- Li3CuCl4 (space group R3m): HSE06 hybrid DFT computed bandgap energy 3.65 eV
- B19 VPt (space group Pmma), at 5 GPa: DFT (PBEsol) D(E) averaged from about 0.2 eV below to about 0.2 eV above E<sub>F</sub> 0.953 states/eV per atom, average band velocity magnitude at E<sub>F</sub> 3.226 10⁵ m/s
- ScAg<sub>2</sub>GaS<sub>4</sub> (space group C2), atomic ordering with I-4 symmetry: TASK computed bandgap energy 2.50 eV
- SrNiF4 (space group Cmcm): DFT (PBEsol) (remark: doubtful) conduction-band effective mass 1.51 m0
- Ca3IrO6 (space group Fm-3m): DFT-LDA D(E) averaged from about 0.2 eV below to about 0.2 eV above E<sub>F</sub> 0.654 states/eV per atom, maximum atom-resolved spin moment 0.000 Bohr magnetons
- Mo2FePt9 (space group P4/mmm), on the lattice of Cr2FePt9: HSE12 magnetic moment per atom 0.77 μB/atom
- Zr<sub>3</sub>Pt<sub>4</sub>Ge<sub>4</sub> (space group Immm): DFT (PBEsol) V/N 16.9 Å^3/atom
- Mn3Ga5 (space group Pmmm): MVS D(E) averaged from about 0.2 eV below to about 0.2 eV above E<sub>F</sub> 0.423 states/eV per atom, spin polarization around the Fermi energy -17.13 %, maximum atom-resolved spin moment 3.685 Bohr magnetons
- ordered CdS<sub>0.8</sub>Se<sub>0.2</sub> (space group R3m), (0001) biaxial strain, ε = +0.5%: Stillinger-Weber (force field) E(ε) − E(0) 0.552 meV atom⁻¹, direction-averaged in-plane stress σ<sub>ip</sub> (positive for tension) 0.675 GPa
- ICl<sub>3</sub> (space group P-1), under an applied pressure of 1.5 GPa: r²SCAN+D3(BJ) conduction-band effective mass 0.52 m0
- In3PBi2 (space group P4/mmm): PET-MAD-S 1.6 (machine-learned potential) V/N 25.9 Å^3/atom
- NbW<sub>3</sub>S<sub>4</sub>Se<sub>4</sub> (space group Imm2): DFT-LDA D(E) averaged from about 0.4 eV below to about 0.4 eV above E<sub>F</sub> 0.307 states/eV per atom
- LiNGeO (space group R-3): evGW0@PBEsol computed bandgap energy 2.55 eV
- FeCo<sub>4</sub>Pt<sub>6</sub>Rh (space group Pmm2): HSE06 hybrid DFT magnetic moment per atom 1.34 μB/atom
- antifluorite Mg<sub>2</sub>Ge (space group Fm-3m), -1% axial strain in the [001] direction: MN12-SX optical absorption threshold at 10 per micron 1.786 eV, reflectivity at 589 nm 51.84 %, index of refraction at 589 nm 5.787, extinction coefficient at 589 nm 1.417, index of refraction at 193 nm 0.479, extinction coefficient at 193 nm 1.990; vs experiment: unstrained Mg2Ge (Fm-3m): refractive index = 3.73
- Zr<sub>2</sub>Se<sub>3</sub> (space group R-3): PET-MAD-S 1.6 (machine-learned potential) ΔH<sub>f</sub> -1.60 eV per atom